With PBEsol, we obtain for Zr4TeSe3 in Pmm2 a V/N of 20.3 Å^3/atom. Calculations on CsScGeBr6 in P312 with PET-OMat-S (machine-learned potential) yield a V/N of 40.5 Å^3/atom. Calculations on Al8C2S5O3 in P1 with r²SCAN yield a V/N of 16.2 Å^3/atom. With PET-OMat-S (machine-learned potential), we obtain for Sn2SiGe3 in I-4m2 a V/N of 27.1 Å^3/atom.